Calculated properties

[r2SCAN+U] LaMoF6 [C2/m]: mean La Bader volume = 18.2 Å3, mean Mo Bader volume = 13.4 Å3, mean F Bader volume = 13.7 Å3
[r2SCAN meta-GGA] V4ZnC2S [P-6m2]: occupation n_3p per S atom = 4.5, mean energy of the filled sulfur 3p states measured from the Fermi level = -6.10 eV
[r2SCAN+U] NiB2S4O16 [C2/c]: conduction-band effective mass = 8.10 m_0
[r2SCAN meta-GGA] Cu3OF5 [P-1]: mean Bader charge on copper atoms = 1.47 e, mean Bader charge on oxygen atoms = -0.93 e, mean Bader charge on fluorine atoms = -0.69 e
[r2SCAN meta-GGA] TiVAu [P4/nmm]: fractional change in magnetic moment per fractional change in volume = 2.86, bulk modulus under hydrostatic loading = 130 GPa
[r2SCAN+U] calcium manganite [R-3]: critical temperature for antiferromagnetic order = 54 K, magnetic transition temperature (MFA) = 101 K, Curie–Weiss temperature = -75 K, energy span of the magnon dispersion = 18 meV, maximum magnon velocity = 5.9 km s⁻¹, spin-wave velocity along the slowest direction = 1.5 km s⁻¹ [experimental value: CaMnO3 (Pnma): Néel temperature = 117 K (G-type antiferromagnetic)]
[r2SCAN+rVV10 shifted to the HSE06 gap] C14H20N2O [P-1]: real part of the refractive index at 589 nm with the electric field 51° off the b axis = 1.63, refractive index n at 35° from [100] (λ = 589 nm) = 1.67, refractive index (589 nm, 36° from c) = 1.72
[r2SCAN meta-GGA] SmOsSi3 [I4mm]: bulk modulus = 132 GPa